the cadmium tin arsenide (100)/cubic cadmium selenide (100) heterojunction, coincidence cell 3 was studied in HSE (remark: not checked against measurements), where its valence-band edge of CdSnAs<sub>2</sub> above that of CdSe equals 0.66 eV and its conduction-band edge of CdSnAs<sub>2</sub> above that of CdSe equals -0.54 eV.
Within r²SCAN+rVV10 with HSE06 band edges, the cubic lanthanum oxide (110)/indium antimonide (110) heterojunction is found to have a valence-band edge of La<sub>2</sub>O<sub>3</sub> above that of InSb of -2.05 eV and a conduction-band edge of La<sub>2</sub>O<sub>3</sub> above that of InSb of 2.77 eV.